rutile HfO2
functional: MACE-MPA-0 (machine-learned potential)
energy relative to the C2/m phase: -25.19 meV/atom